Simulation summary

RPBE on rescaled PBEsol geometries predicts that the [11$\bar{2}$]-oriented open step on the nitrogen-terminated (111) face of TiN (space group Fm$\bar{3}$m) (unreconstructed, one layer high, from the vicinal (375) surface with terraces 7.4 Å wide, second lowest-energy edge termination in PBEsol at midway chemical potentials, whose least coordinated atom is N with 2 neighbours, stoichiometric) (remark: the same calculation in r2SCAN+rVV10 missed its lab check; a single point with large forces left, so relaxing it would change the energy; may include a rearrangement that the flat terrace's cell can't make; the unreconstructed terrace may be unstable against steps) has a step formation energy E$_{step}$ per unit cell along the step of 772 meV and a step formation energy β per unit length of 147.3 meV/Å. RPBE on rescaled PBEsol geometries gives B-steps, running along a close-packed direction with triangular microfacets, on the (111) surface of CoSi$_{2}$ (fluorite structure, unreconstructed, full Si-Co-Si trilayer termination, single-layer step on vicinal (110), terrace width 4.3 Å, second most stable edge in PBEsol at midpoint chemical potentials, lowest-coordinated edge atom 3-fold Si, 1 excess Si per period relative to bulk and terraces) (remark: the same calculation in r2SCAN+rVV10 missed its lab check) a step-edge formation energy per repeat (Δμ at the centre of the window between the elemental limits) of 1322 meV, a formation energy per unit length of step edge (chemical potentials centered between the pure-element bounds) of 347.3 meV/Å, a step formation energy per period in the Co-rich limit (μ_Co of pure Co) of 1640 meV and a step formation energy per period in the Si-rich limit (μ_Si of pure Si) of 1005 meV. LDA on rescaled PBEsol geometries predicts that the step along [010] on the (100) surface of Rh (space group Fm-3m) (unreconstructed, one layer high, from the vicinal (701) surface with terraces 13.2 Å wide) (remark: the same calculation in r2SCAN+rVV10 missed its lab check) has a step formation energy E$_{step}$ per unit cell along the step of 505 meV and a step formation energy β per unit length of 134.4 meV/Å. RPBE on rescaled PBEsol geometries gives B-steps, running along a close-packed direction with triangular microfacets, on the (111) surface of NiSi$_{2}$ (fluorite structure, unreconstructed, full Si-Ni-Si trilayer termination, stoichiometric single-layer step on vicinal (553), terrace width 14.3 Å, most stable edge in PBEsol at midpoint chemical potentials, lowest-coordinated edge atom 6-fold Ni) (remark: the same calculation in r2SCAN+rVV10 missed its lab check; not converged with the slab's thickness or the k-mesh) a step formation energy E$_{step}$ per unit cell along the step of 276 meV and a step formation energy β per unit length of 71.2 meV/Å.